Computed values

MgCu₃B (space group Amm2) by HSE06 => calculated energy gap 0.00 eV
Li₂GeSe₂Te (space group Imm2) by HISS+SOC => calculated energy gap 1.98 eV